DFT results

Substitutional Cl on the S site in tetragonal ZrS (P4/nmm, tetragonal) (1 in 16) was studied in r2SCAN, where its density of states within about 0.4 eV of the Fermi energy equals 0.554 states/eV per atom.

Within PBEsol, a neutral Mg vacancy defect in cubic MgFe₃C (Pm3̄m, cubic) (35-atom cell) is found to have a density of states within about 0.4 eV of the Fermi energy of 0.868 states/eV per atom, a degree of spin polarisation around EF of -54.44 %, a net spin magnetisation per cell of 30.31 Bohr magnetons and a largest local spin magnetic moment μ_spin of 1.531 Bohr magnetons.

Within PBEsol, Ta3V3Co10 (Imm2) is found to have a density of states within about 0.4 eV of the Fermi energy of 1.092 states/eV per atom, a maximum phonon frequency at Γ (simulation cell) of 295.3 1/cm and a formation energy referenced to the Cmmm phases of V₃Co₅ and Ta₃Co₅ of -6.256 meV per atom.

Within PBEsol, a (112̄0)-oriented surface of trigonal YTlGeBr₆ (P312, trigonal) (10.8 Å film) is found to have a calculated energy band gap of 3.07 eV.

monoclinic Ba₂SnGeO₆ (P2₁, monoclinic) was studied in r2SCAN, where its mean nearest-neighbour (NN) distance of germanium for a coordination number of 4 equals 1.785 angstrom and its mean nearest-neighbour (NN) distance of tin for a coordination number of 4 equals 2.004 angstrom.

Within PBEsol+U, EuAl2Ge2 (P-3m1) is found to have a density of states within about 0.4 eV of the Fermi energy of 0.208 states/eV per atom, a degree of spin polarisation around EF of 27.48 % and a largest local spin magnetic moment μ_spin of 6.715 Bohr magnetons.

tetragonal Cs₂MoOBr₅ (I4mm, tetragonal) was studied in r2SCAN, where its a equals 7.621 angstrom and its lattice parameter c equals 10.76 angstrom.

Within r2SCAN, a (112̄0)-oriented surface of rhombohedral B₂NP (R3m, rhombohedral) (4.4 Å film) is found to have a density of states within about 0.2 eV of the Fermi energy of 0.105 states/eV per atom.

Within AM05, ScCoCuSn (F-43m) is found to have a density of states within about 0.4 eV of the Fermi energy of 0.727 states/eV per atom.

Within r²SCAN+D4, neutral interstitial Ga in triclinic Ga₈Te₃SeS₄ (P1, triclinic) (32-atom cell) is found to have a calculated largest Eg near the Fermi energy of 1.131 eV and a calculated occupied-unoccupied gap of 0.000 eV.

A (101̄1)-oriented surface of rhombohedral V₂WMo₂ (R3̄m, rhombohedral) (10.8 Å film) was studied in r²SCAN+rVV10, where its density of states within about 0.2 eV of the Fermi energy equals 0.795 states/eV per atom.

Within optB88-vdW, the (010) surface of HfNb3C2N2 (Cm) (6.1 Å film) (remark: doubtful: it includes the strain energy of another functional's geometry) is found to have a surface energy σ of 3.12 J m⁻².

Within r2SCAN, substitutional Ru on the Mo site in rhombohedral MoB₂ (1 in 8) is found to have a ΔE_sub of 1.12 eV.

orthorhombic CoCuAl₂ (Cmme, orthorhombic) was studied in MACE-MPA-0 (machine-learned potential), where its atomic volume equals 12.4 A^3/atom.

Within PBEsol, the (100) surface of CsRbH2Cl4 (I422) (3.6 Å film) is found to have a calculated minimum direct band gap of 5.321 eV.

Within PET-MAD-S 1.6 (machine-learned potential), a neutral Cu interstitial in BaCuAs (P63/mmc) (24-atom cell, from the pure elements) is found to have an E_f of 2.01 eV.

monoclinic Li₂BaSiSTe₃ (Cm, monoclinic) was studied in HSE12s, where its CBM effective mass equals 0.34 m_e.

A (010)-oriented surface of orthorhombic HgZnSeTe (Pmn2₁, orthorhombic) (8.7 Å film) was studied in r²SCAN+SOC, where its calculated energy band gap equals 1.33 eV.

orthorhombic Al₃BP₃Sb (Amm2, orthorhombic) was studied in r2SCAN, where its calculated largest Eg near the Fermi energy equals 1.022 eV and its calculated occupied-unoccupied gap equals 1.022 eV.

triclinic RbCdSbBr₃Cl₃ (P1, triclinic) was studied in r2SCAN (remark: doubtful), where its hole effective mass mh* harmonically averaged over directions equals 3.697 m_e.

Within rev-vdW-DF2, rhombohedral HfSHBr (R3m, rhombohedral) is found to have a CBM effective mass of 0.71 m_e.

The (11-20) surface of Ba2AuO2Br (R-3m) (8.6 Å film) was studied in r²SCAN+D4, where its surface energy σ equals 0.57 J m⁻².

Within rMS-RPBEl, the (001) surface of BaPtAl2 (Cmcm) (14.6 Å film) is found to have a density of states within about 0.2 eV of the Fermi energy of 0.586 states/eV per atom.

A neutral Cu vacancy defect (next to 6 Cu and 6 Zn) in triclinic NiCu₇Zn₄ (P1̄, triclinic) (24-atom cell) was studied in r2SCAN, where its average outward displacement of the defect's nearest neighbors equals -0.018 angstrom and its maximum host-atom displacement equals 0.090 angstrom.

Within r²SCAN+rVV10, a neutral Pt vacancy defect (site 3 of 5) in tetragonal TiPt₁₂In₃ (P4/mmm, tetragonal) (32-atom cell) is found to have a density of states within about 0.4 eV of the Fermi energy of 0.570 states/eV per atom.

A neutral O vacancy defect (next to 1 Bi, 1 Ir and 1 Sc) in orthorhombic Sc₂IrBiO₈ (Cmmm, orthorhombic) (24-atom cell) was studied in r2SCAN (remark: not the ground state; doubtful), where its net spin magnetisation per cell equals 4 Bohr magnetons.

A neutral Ni-on-Cr antisite defect in monoclinic Ag₂NiCr₂Se₆ (C2/m, monoclinic) (33-atom cell) was studied in optB88-vdW, where its density of states within about 0.4 eV of the Fermi energy equals 0.391 states/eV per atom, its degree of spin polarisation around EF equals 2.67 %, its net spin magnetisation per cell equals 2.886 Bohr magnetons and its largest local spin magnetic moment μ_spin equals 2.870 Bohr magnetons.

Within PBEsol, Ir3CuZn4 (I4/mmm) is found to have a ΔHf of -0.14 eV per atom.

Within PBEsol, Ta substituting for Sb in famatinite Cu3SbS4 (I-42m) (1 in 4) is found to have a ΔE_sub of -2.16 eV.

A neutral Sn-on-Ge antisite defect (site 6 of 7) in orthorhombic SnGe₁₃ (Imm2, orthorhombic) (28-atom cell) was studied in GFN1-xTB (tight binding), where its density of states within about 0.4 eV of the Fermi energy equals 0.074 states/eV per atom.

Substitutional Ti on the Sb site in monoclinic Na₂ScSbTe₄ (P2/m, monoclinic) (1 in 4) was studied in SCAN+rVV10 (remark: doubtful: it includes the strain energy of another functional's geometry), where its ΔE_sub equals -1.59 eV.

Within r2SCAN, a (110)-oriented surface of tetragonal AgGaS₂ (4.0 Å film) (remark: doubtful: it includes the strain energy of another functional's geometry) is found to have a surface energy σ of 0.38 J m⁻².